Calculated properties

Task: estimate the result of a mean-field microkinetic model on rev-vdW-DF2 (worse than guessing on published processes) for TiN thermal ALD with alternating TiBr₄ and (CH₃)₃CNH₂ pulses, TiBr₄ first, on TiN(100) with mixed N–Ti termination (doses: 10 Pa for 2 s then 100 Pa for 10 s, with 5 s purges) (remark: this model missed its lab check; the model lacks some of a nitride's states, so a lack of growth may be false; no growth of TiN; that may be false, as this functional puts deposition too far uphill).
Answer: net N growth per cycle (100 °C) 0.00 atoms/nm², net Ti growth per cycle (100 °C) 0.00 atoms/nm², net N growth per cycle (200 °C) 0.00 atoms/nm², net Ti growth per cycle (200 °C) 0.00 atoms/nm², net N growth per cycle (300 °C) 0.00 atoms/nm² and net Ti growth per cycle (300 °C) 0.00 atoms/nm²